DFT results

Q: What does DFT-r2SCAN give for Ti2Rh in I4/mmm?
A: The average interband ε₂ between 800 and 2500 nm is 45.

Q: What does r²SCAN+rVV10 give for Na2BaNpCl8 in P2/m?
A: The DOS effective mass md* of the conduction band is 9.3 m₀, the effective conduction band density of states (300 K) is 7.1e+20 per cm³, the energy difference from the first conduction band to the next with the same spin is 0.00 eV, the E_CBM(opposite spin) − E_CBM is 0.55 eV, the effective mass of a hole (m*h) is 1.5 m₀ and the density-of-states mass md* for holes is 3.7 m₀.

Task: estimate the r²SCAN+U result for TlSr2CoO5 in Cmc21, orthorhombic.
Answer: effective mass of electrons 0.61 m₀

Q: What does DFT-r2SCAN give for PdRhTe in P21/m?
A: The ε″ (interband, 0.5 eV) is 45, the ε″ (interband, 0.75 eV) is 28, the ε″ (interband, 1 eV) is 24, the ε″ (interband, 1.25 eV) is 25, the ε″ (interband, 1.5 eV) is 25 and the ε″ (interband, 2 eV) is 19.

Task: estimate the DFT-HSE06 result for CaMn4Se8 in R-3m, rhombohedral.
Answer: calculated bandgap energy 0.00 eV

Q: What does DFT-r2SCAN give for HfNb2In in P4/mmm, tetragonal (remark: elastically unstable)?
A: The theoretical density is 10.2 g/cc.

Task: estimate the r²SCAN shifted to the HSE06 gap result for β-BaZrF6.
Answer: refractive index for 589 nm light polarised parallel to the a-axis 1.55, refractive index for 589 nm light polarised parallel to the b-axis 1.57 and index of refraction along c at a wavelength of 589 nm 1.55

Q: What does DFT-r2SCAN give for SrNiIrCu in R3m, rhombohedral?
A: The 400–700 nm absorption cross section per volume of a sphere in water in the small-particle limit is 12 μm²/μm³ and the 700–1350 nm absorption cross section per volume of a sphere in water in the small-particle limit is 5.0 μm²/μm³.